Formula; Symmetry; Case; Functional; Result
BaScCuSe₃ (barium scandium copper selenide); Cmcm; copper-site lead (PbCu), 16.7% Pb; r2SCAN meta-GGA; "unit cell dimension a 4.166 Å; unit cell dimension b 14.06 Å; c 10.27 Å; doped-site bond distance d_avg, averaged over the 4 nearest neighbours 2.788 Å; volume change per atom 3.772 %"
Ta2TiO6; P42/mnm; -; r2SCAN meta-GGA; "unit cell dimension a 4.781 Å; c 9.099 Å; mass per unit volume 8.076 g/cm3; average nearest-neighbor distance 2.002 Å; shortest interatomic distance d_min 1.981 Å"